Simulation summary

compound, space group, system, method, remark, result, expt.
orthorhombic TaRhCoPt, "Pmmm, no. 47", -0.5% uniaxial strain along [001], PBEsol+SOC, -, magnetic moment 0.17 μB/atom, -
TiAgZn2, Fm-3m, -, HSE12, -, incompressibility 111 GPa, -
A15 Cr3Pt, -, +2.25% biaxial strain in the (111) plane, DFT (r2SCAN), -, DOS near E_F (about ±0.2 eV) 1.456 states/eV per atom; direction-averaged in-plane stress σ_ip (positive for tension) 5.631 GPa, -
tetragonal Cu2ZnPbSe4, "I-42m, no. 121", -, SCAN+rVV10, doubtful: it includes the strain energy of another functional's geometry, enthalpy of formation -0.34 eV atom⁻¹, -
Cu2CdSiSe2Te2, Fmm2, -, SG4, -, polycrystalline shear modulus in the Voigt-Reuss-Hill approximation 22.03 GPa; isotropic Young's modulus in the Voigt–Reuss–Hill (VRH) scheme 59.05 GPa; Hill-averaged Poisson ratio 0.341; polycrystalline longitudinal elastic wave velocity v_l 3.973 km/s; transverse wave speed c_T in a polycrystalline solid 1.954 km/s, -
cubic Pb3ZnTe4, "P-43m, no. 215", -, DFT (LDA), -, enthalpy of formation -0.08 eV atom⁻¹, -
tetragonal CuInSb, "I4mm, no. 107", on the lattice of AgInSb, MS-B86bl, doubtful, ⟨v_F⟩ 8.572 10⁵ m/s, -
hollandite TiO2, I4/m, -, hybrid DFT (HSE06), -, calculated lowest direct band-gap energy E_dir 4.195 eV, "TiO2 (anatase, I41/amd): smallest direct gap 3.5 eV"
tetragonal Zr2PtSiGe, "I4/m, no. 87", -, hybrid DFT (HSE06), -, average volume per atom 17.2 Å^3/atom, -
cubic Co2GaGe, "Fm-3m, no. 225", -, PET-OMat-S (machine-learned potential), -, incompressibility 156 GPa, -
rhombohedral SrPdCl6, "R-3m, no. 166", -, DFT (PBEsol), -, enthalpy of formation -1.21 eV atom⁻¹, -
monoclinic SrZrTi2O7, "C2, no. 5", -, B1WC, -, calculated lowest direct band-gap energy E_dir 5.490 eV, -